[r2SCAN] Cu₂Ga₂TeS₃ in C2: formation enthalpy = -0.59 eV per atom
[AM05] Ni2AuSn in Fm-3m: formation enthalpy = -0.17 eV per atom
[MS-PBEl] scheelite-type zirconium(IV) silicate: formation enthalpy = -3.03 eV per atom [measured: ZrSiO4 (phase not stated): formation enthalpy = -2023.8 kJ/mol, or -3.4959 eV/atom (298 K)]
[r2SCAN] Nb₃RuCN₂ in Immm: formation enthalpy = -0.69 eV per atom